| Formula | System | Functional | Remark | Result |
|---|---|---|---|---|
| hexagonal 2H-WSe$_2$ (P63/mmc) with W sites 3.12% occupied by Nb (5.0×10²⁰ dopants/cm³) | bulk layered crystal, periodic array of neutral dopants, at the undoped r2SCAN+rVV10 lattice, no spin-orbit coupling | LAK on r2SCAN+rVV10 geometries | the same calculation in HSE06 missed its lab check | calculated band gap change of the undoped host at the same hole concentration in a jellium background 0.001 eV |
| β-Ga$_2$O$_3$ (C2/m) with substitutional Cl_O at a concentration of 3.2×10²¹ cm⁻³ (5.56% of O sites) | periodic array of neutral dopants, site beside 3 Ga (1 of them tetrahedral), at the undoped r2SCAN lattice, no spin-orbit coupling | r2SCAN | the same calculation in HSE06 missed its lab check | calculated energy gap change of the dopant-free host with an equal number of excess electrons in a homogeneous neutralizing background -0.043 eV; shift of the absorption edge to higher energy in the dopant-free host with the same number of extra electrons in jellium 1.880 eV; conductivity effective mass of the undoped host with an equal electron concentration in jellium 0.591 m₀; bare plasma energy of the jellium-doped host at the same electron density 2.72 eV |
| Si (Fd-3m) doped with 1.56 at.% substitutional Tl (7.7×10²⁰ cm⁻³) | periodic array of neutral dopants, at the undoped r2SCAN lattice, no spin-orbit coupling | LAK on r2SCAN geometries | the same calculation in HSE06 missed its lab check | calculated band gap change of the undoped host at the same hole concentration in a jellium background 0.016 eV; hole optical mass in the jellium-doped pure host at equal carrier density 0.382 m₀; unscreened plasma frequency ħω_p (undoped host, same hole density, compensating jellium) 1.67 eV |
| ZnO (P63mc) with Lu on 6.25% of the Zn sites (2.6×10²¹ cm⁻³) | periodic array of neutral dopants, at the undoped r2SCAN lattice, no spin-orbit coupling | HSE06 on r2SCAN geometries | this method missed its lab check | calculated energy gap change of the dopant-free host with an equal number of excess electrons in a homogeneous neutralizing background -0.273 eV; shift of the absorption edge to higher energy in the dopant-free host with the same number of extra electrons in jellium 1.819 eV; conductivity effective mass of the undoped host with an equal electron concentration in jellium 0.531 m₀; bare plasma energy of the jellium-doped host at the same electron density 2.62 eV |
| hexagonal 2H-WSe$_2$ (P63/mmc) with W sites 2% occupied by Ta (3.2×10²⁰ dopants/cm³) | bulk layered crystal, periodic array of neutral dopants, at the undoped r2SCAN+rVV10 lattice, no spin-orbit coupling | r2SCAN on r2SCAN+rVV10 geometries | the same calculation in HSE06 missed its lab check | calculated band gap change of the undoped host at the same hole concentration in a jellium background 0.005 eV |
| 2H-WS2 (P63/mmc) with Nb on 12.5% of the W sites (2.3×10²¹ cm⁻³) | bulk layered crystal, periodic array of neutral dopants, at the undoped r2SCAN+rVV10 lattice, no spin-orbit coupling | LAK on r2SCAN+rVV10 geometries | the same calculation in HSE06 missed its lab check | calculated band gap change of the undoped host at the same hole concentration in a jellium background 0.006 eV; hole optical mass in the jellium-doped pure host at equal carrier density 0.857 m₀; unscreened plasma frequency ħω_p (undoped host, same hole density, compensating jellium) 1.92 eV |
| Ge-site-doped SiGe (F-43m) with 7.3×10²⁰ In atoms per cm³ (3.12% of that sublattice) | ordered alloy, periodic array of neutral dopants, at the undoped r2SCAN lattice, no spin-orbit coupling | r2SCAN | the same calculation in HSE06 missed its lab check | calculated band gap change of the undoped host at the same hole concentration in a jellium background 0.016 eV; hole optical mass in the jellium-doped pure host at equal carrier density 0.318 m₀; unscreened plasma frequency ħω_p (undoped host, same hole density, compensating jellium) 1.78 eV |
| InGaZnO$_4$:Zr (R3m, 11.1% substitution on the In site, [Zr] = 1.4×10²¹ cm⁻³) | crystal with Ga and Zn in separate layers, periodic array of neutral dopants, at the undoped r2SCAN lattice, no spin-orbit coupling | r2SCAN | the same calculation in HSE06 missed its lab check | calculated energy gap change of the dopant-free host with an equal number of excess electrons in a homogeneous neutralizing background -0.002 eV; shift of the absorption edge to higher energy in the dopant-free host with the same number of extra electrons in jellium 1.355 eV; conductivity effective mass of the undoped host with an equal electron concentration in jellium 0.465 m₀; bare plasma energy of the jellium-doped host at the same electron density 2.01 eV |
| hexagonal 2H-WS$_2$ (P63/mmc) with W sites 4.17% occupied by Ta (7.7×10²⁰ dopants/cm³) | bulk layered crystal, periodic array of neutral dopants, at the undoped r2SCAN+rVV10 lattice, no spin-orbit coupling | LAK on r2SCAN+rVV10 geometries | the same calculation in HSE06 missed its lab check | calculated band gap change of the undoped host at the same hole concentration in a jellium background 0.003 eV; hole optical mass in the jellium-doped pure host at equal carrier density 0.777 m₀; unscreened plasma frequency ħω_p (undoped host, same hole density, compensating jellium) 1.17 eV |
| InGaZnO4 (R3m) with Si on 11.1% of the Zn sites (1.4×10²¹ cm⁻³) | crystal with Ga and Zn in separate layers, periodic array of neutral dopants, at the undoped r2SCAN lattice, no spin-orbit coupling | LAK on r2SCAN geometries | the same calculation in HSE06 missed its lab check | calculated energy gap change of the dopant-free host with an equal number of excess electrons in a homogeneous neutralizing background 0.033 eV; shift of the absorption edge to higher energy in the dopant-free host with the same number of extra electrons in jellium 1.894 eV; conductivity effective mass of the undoped host with an equal electron concentration in jellium 0.623 m₀; bare plasma energy of the jellium-doped host at the same electron density 2.46 eV |
| Ia-3 phase of In$_2$O$_3$ with chlorine incorporated at 2.08% of its oxygen sites (9.5×10²⁰ dopants per cm³) | periodic array of neutral dopants, at the undoped r2SCAN lattice, no spin-orbit coupling | HSE06 on r2SCAN geometries | this method missed its lab check | calculated energy gap change of the dopant-free host with an equal number of excess electrons in a homogeneous neutralizing background -0.108 eV; shift of the absorption edge to higher energy in the dopant-free host with the same number of extra electrons in jellium 1.134 eV; conductivity effective mass of the undoped host with an equal electron concentration in jellium 0.368 m₀; bare plasma energy of the jellium-doped host at the same electron density 1.89 eV |
| hexagonal GaN (P63mc) in which Zn substitutes for 1.39% of the Ga (dopant concentration 6.1×10²⁰ cm⁻³) | periodic array of neutral dopants, at the undoped r2SCAN lattice, no spin-orbit coupling | TASK on r2SCAN geometries | the same calculation in HSE06 missed its lab check | calculated band gap change of the undoped host at the same hole concentration in a jellium background 0.018 eV; optical bandgap increase of the undoped host with as many holes in a homogeneous neutralizing background 0.193 eV; hole optical mass in the jellium-doped pure host at equal carrier density 1.43 m₀; unscreened plasma frequency ħω_p (undoped host, same hole density, compensating jellium) 0.767 eV |